Computed values

compound  space group  method  result
Yb<sub>3</sub>Pt<sub>3</sub>TlPb<sub>2</sub>  Amm2  r2SCAN  volume 22.6 Å³/atom
Sr<sub>6</sub>CoRu<sub>2</sub>O<sub>12</sub>  C2/m  r2SCAN+U  isochoric specific heat at 298 K 0.442 J/(g K)